Computed values

CCCHCHCC adsorbed on Ir(100)
functional: r²SCAN+rVV10//rev-vdW-DF2
remark: the same calculation in rev-vdW-DF2 missed its lab check
ΔEf [CH4(g)/H2(g) reference]: 6.35 eV

amorphous Ga-Zn oxide (Ga:Zn = 5:1), Ga atom (bonded to 4 O; 3.88 Å from the defect) at interstitial H (charge +1; as a hydroxyl; nearest metals Ga at 2.3 Å, Zn at 2.4 Å, Zn at 2.8 Å, Ga at 3.0 Å and Ga at 3.3 Å)
functional: r2SCAN meta-GGA
remark: such values missed their lab check; a learned potential made the glass
quadrupole interaction constant C_Q of the ⁷¹Ga nucleus: -25.4 MHz
asymmetry parameter η of the electric field gradient tensor: 0.28

(0001)-oriented α-Al2O3 with its surface hydroxylated to 15.3 bridging OH per nm², C atom (in a molecule with no bond to the surface; bonded to 3 H and N; one of 10 alike) of intact adsorbed Ta(NMe2)5, coverage 0.73 per nm²
functional: PBEsol ΔSCF on r²SCAN+rVV10 geometries
remark: not checked against measurements
shift of the C 1s binding energy relative to C bonded to 3 H and N in gaseous Ta(NMe2)5: -0.84 eV

gaseous Zn(NCO)2, name: bis(isocyanato)zinc
functional: binary-encounter-Bethe (BEB) theory on G0W0 levels//ωB97X-D3(BJ)
remark: this method missed its lab check
maximum total EI cross section: 11.7 Å²

monoclinic HfO2 (P21/c), W on Hf's site next to interstitial O, charge +1, spin 1/2, about C1 symmetry, nucleus: O with 2 O at 2.03 to 2.25 Å and 3 Hf at 2.11 to 2.36 Å, part of the defect and with the most spin
functional: HSE06 hybrid DFT
remark: this charge is never the stable one
smallest-magnitude principal value of the ¹⁷O hyperfine tensor: 35.3 MHz
principal component of A(¹⁷O) with the second-largest magnitude: 35.9 MHz
largest-magnitude principal value of the ¹⁷O hyperfine tensor: -249 MHz
core-polarisation term of the isotropic ¹⁷O HFCC: 82.8 MHz

amorphous phase of In-Ga-Zn-O with 2:3:1 cation stoichiometry, In atom (bonded to 5 O; 3.39 Å from the defect) at interstitial H (charge +1; as a hydroxyl; nearest metals Ga at 2.4 Å, Ga at 2.5 Å, In at 2.7 Å, Ga at 2.9 Å and Ga at 3.0 Å)
functional: r2SCAN meta-GGA
remark: such values missed their lab check, which had only other elements; a learned potential made the glass
¹¹⁵In C_Q: -48 MHz
asymmetry parameter η of the electric field gradient tensor: 0.55

clean Co(0001), C atom (bonded to 3 H and Pt; one of 3 alike) of intact adsorbed Pt(MeCp)Me3, coverage 1.19 per nm²
functional: r²SCAN on r²SCAN+rVV10 geometries
remark: at best metastable, as a reacted form is lower; the hole is probably overscreened in this small cell; a charge-transfer final state, so the main line may lie higher
QTAIM charge of C in the presence of the core hole, including the hole's charge: -1.03 e
Bader electrons gained by the adsorbate upon core-hole creation (overestimates the charge transfer): 0.78

Al2SbAs (P-4m2, no. 115), substitutional magnesium impurity at the aluminum site, an ordered alloy
functional: HSE06 hybrid DFT
remark: a lower state may be missing; a further charge may be stable; not checked against measurements
highest stable charge state: 0.00 e
lowest stable charge state: -1 e

wurtzite AlN (P63mc), Li on Al's site next to S on N's site, charge +1, spin 1, about Cs symmetry, nucleus: Al with 4 N at 1.87 to 1.89 Å, 1.89 Å from the atom with the most spin, mean of 4 alike
functional: r²SCAN on HSE06 geometries
e²qQ/h of ²⁷Al: -3.39 MHz
spin-up minus spin-down electron count in the atom's Voronoi cell: -0.004 electrons

thermal ALD of nickel films on Ni(111) from Ni(CH2CHCH2)2, with HCHO as the second reactant, doses: 10 Pa for 2 s then 100 Pa for 10 s, with 5 s purges
functional: a mean-field microkinetic model on RPBE//rev-vdW-DF2 (worse than guessing on published processes)
remark: this model missed its lab check; the model has no sink for the precursor's carbon, so any that stays limits growth; no growth of Ni, with solid C favoured; that may be false, as this functional puts deposition too far uphill
net Ni loading per cycle at T = 100 °C: 0.00 atoms/nm²
net Ni loading per cycle at T = 200 °C: 0.00 atoms/nm²

Ge-doped 2H-WSe2 (P63/mmc) with 2.08% of Se sites substituted (6.7×10²⁰ cm⁻³), bulk layered crystal, periodic array of neutral dopants, at the undoped r2SCAN+rVV10 lattice, no spin-orbit coupling
functional: LAK on r²SCAN+rVV10 geometries
remark: not checked against measurements; the valence band edge is ill-defined
computed in-gap impurity band centroid above the valence band edge: 0.43 eV
computed lower edge of the in-gap impurity band relative to the VBM: 0.37 eV
computed upper limit of the impurity-induced band of gap states above the valence band maximum (VBM): 0.55 eV
fractional occupation of the impurity band in the band gap: 0.0 %
Ge contribution to the impurity band in the band gap: 31 %
proportion of the impurity-induced gap states on the germanium atom's nearest neighbours: 24 %

4H-SiC(0001), with one H on each top Si atom, etch step (*C)SiF3 + HF(g) → *CH + SiF4(g) (HF breaking the last Si-C back bond; once the site has reacted with 2 HF), 0.98 nm² cell
functional: r²SCAN+rVV10
remark: on the hexagonally stacked one of this polytype's two terraces
slab valence band maximum (VBM) including surface states, relative to vacuum, before reaction: -6.46 eV
E_LUMO − E_vac of the slab before reaction: -3.65 eV

GaN (space group P63mc) with 1.39% Y occupancy of the Ga sites (6.1×10²⁰ Y atoms per cm³), periodic array of neutral dopants, at the undoped r2SCAN lattice, no spin-orbit coupling
functional: r2SCAN meta-GGA
remark: not checked against measurements
number of free carriers per dopant atom in the host bands: 0.00

low-density a-InGaZnO4 (ρ = 4.75 g/cm³), O atom (neighbours In at 2.05 Å (which has 3 O), In at 2.05 Å (5 O), In at 2.08 Å (4 O); 4.12 Å from the defect) at an O vacancy holding one H (charge 0; as H on metal; the missing O was bonded to 2 In and 1 Zn; nearest metals In at 2.1 Å, Zn at 2.5 Å, In at 2.5 Å, Zn at 2.6 Å and Zn at 3.7 Å)
functional: r2SCAN meta-GGA
remark: not checked against measurements; a learned potential made the glass; this form is never the stable one in HSE06
A_iso(¹⁷O): -57.7 MHz
¹⁷O hyperfine principal value (smallest in magnitude): -44.9 MHz
principal value of A(¹⁷O) with the second-largest magnitude: -45.4 MHz
largest-magnitude principal value of the ¹⁷O hyperfine tensor: -83.0 MHz

amorphous Si2N2O surface with NH2, OH and NH densities of 1.7, 3.4 and 3.4 nm⁻², respectively, F atom (in CF2; bonded to C; one of 2 alike) of reacted CF2 (inserted into a surface Si-N bond), coverage 0.85 per nm²
functional: PBEsol ΔSCF on r²SCAN+rVV10 geometries
remark: its lab check passed, but had no case like this; one small patch, and a learned potential made the glass; the surface is metastable, as it has a lower form; other products may be lower
F 1s binding energy (referenced to the vacuum level of the adsorbate-free surface, calibrated to one measured line): 691.10 eV

β-trisilicon tetranitride, defect pair of a vacancy on the nitrogen sublattice and a substitutional germanium impurity at the silicon site, charge +3, on the N site with 3 Si at 1.73 Å
functional: r2SCAN meta-GGA
remark: such values missed their lab check
ΔEB(N 1s) relative to the perfect crystal (initial state, mean of 2 atoms 3.8 Å from the defect centre): 1.98 eV
ΔEB(N 1s) w.r.t. perfect bulk (initial-state approx., 1 atom, 4.0 Å from defect center): 2.22 eV